Simulation summary

Sn₄TeS₇, neutral Sn vacancy (next to 6 S) in a sheet, 36-atom simulation cell
functional: r2SCAN+D3(BJ)
remark: doubtful
EA: 5.42 eV

BeCdSe2 (Pna21), (100) surface, 16.8 Å film
functional: HSE
EA: 3.51 eV

ScZnGaAl (Pmmm), neutral C interstitial, 32-atom cell, from the pure elements
functional: DFT-LDA
remark: doubtful: it includes the strain energy of another functional's geometry
E_form: 0.88 eV

SrLaAsS (R3m), neutral La vacancy, 28-atom cell, from the pure elements
functional: r²SCAN
E_form: 7.28 eV

SrTlO₂Br (P2₁/m, No. 11), (010)-oriented surface, 8.7 Å thin film
functional: PBEsol+D3(BJ)
EA: 3.53 eV

CsRbAuP (Ama2, No. 40), (010)-oriented surface, 11.4 Å thin film
functional: r2SCAN+D4
WF: 2.04 eV

BiRu₂AlO₆ (R3, No. 146)
functional: M06-SX
largest local magnetic moment (spin contribution): 1.525 Bohr magnetons

CdHgS₂ (P3m1, No. 156), (11-20)-oriented surface, 10.4 Å thin film
functional: HSE
E_vac − E_VBM: 6.29 eV

SnPt₃Se₈ (C2/m, No. 12), neutral native Pt interstitial, 24-atom simulation cell
functional: vdW-DF-cx
calculated occupied-unoccupied gap: 0.116 eV

TlIrCrO₆ (P312, No. 149), neutral Cu interstitial, relative to the pure elements, supercell of 27 atoms
functional: GGA-PBEsol
remark: doubtful
E_form: 0.19 eV

TiV3N2 (Imma)
functional: GGA-PBEsol
enthalpy of formation: -1.16 eV/atom

BaPdP (P2₁3, No. 198), B substituting for P, 1 of 16 replaced
functional: vdW-DF-C09
average DOS within approximately ±0.4 eV of the Fermi level: 0.427 states/eV per atom